compound	case	functional	remark	leaving-group distance d(Ta–O_lg) at the attacked Ta [Å]	distance between the attacked Ta and the N of the molecule [Å]	internuclear distance r from the transferred H to the N of the attacking molecule [Å]	leaving O–transferred H separation [Å]
glassy Ta2O5	reaction Ta-O + NH3 → Ta-NH2 + H-O of one molecule with one Ta-O bond, post-reaction structure for a 2.02 Å scissile bond chosen as representative, where the attacked tantalum had 6 O ligands and the leaving oxygen bound 2 Ta at 167° to the bond	r²SCAN+rVV10	a learned potential made the glass; other bonds change too; the attacked bond doesn't fully break	2.24	2.21	3.03	0.98